Computed values

crystal	symmetry	system	method	remark	isotropic ⁴⁷Ti hyperfine coupling a [MHz]	axial ⁴⁷Ti hyperfine coupling b (A∥ = a + 2b) [MHz]
rutile TiO2	P4_2/mnm	Os incorporated on the Ti sublattice, charge +2, spin 1, about C2h symmetry, nucleus: Ti with 6 O at 1.84 to 2.09 Å, 3.05 Å from the atom with the most spin, mean of 2 alike	HSE06	hardly checked against measurements for such a metal	-5.73	-0.68